Computed values

Formula	Symmetry	Case	Method	Remark	Highest-frequency Γ mode without LO–TO splitting [cm⁻¹]
CoTi₂Si₂	C2/m, No. 12	-	PET-OMat-S (machine-learned potential)	without LO-TO splitting	456
SbCl5	P21/c	at 1 GPa	r2SCAN+D3(BJ)	without LO-TO splitting	394
C6H6IP	P21/m	-	rVV10	without LO-TO splitting	3078
YGa₃	Pm3̄m, No. 221	-	DFT-r2SCAN	without LO-TO splitting	212
Mn₂V₃GaS₈	R3̄m, No. 166	-	DFT-PBEsol	not the ground state; without LO-TO splitting	359
Ga₄BAs₃Sb₂	Cm, No. 8	-	MACE-MPA-0 (machine-learned potential)	without LO-TO splitting	439
TaNi₂Mo₈	C2/m, No. 12	-	DFT-PBEsol	without LO-TO splitting	243
CaTa2O6	P4/mmm	-	DFT-PBEsol	without LO-TO splitting	916
PtSi₄	Ccce, No. 68	-	SevenNet-l3i5 (machine-learned potential)	without LO-TO splitting	349
TiC	Cmmm	-	DFT-r2SCAN	without LO-TO splitting	614
VFeGa	I4mm, No. 107	-	PET-OMat-S (machine-learned potential)	without LO-TO splitting	314
hexagonal uranium disilicide	-	biaxially strained by +1% in the (101̄0) plane	DFT-PBEsol	without LO-TO splitting	477